Simulation summary

| compound | symmetry | method | bulk modulus K [GPa] |
|---|---|---|---|
| As2Hf5N8Te2Zr3 | P3m1, #156 | DFT-r2SCAN | 145 |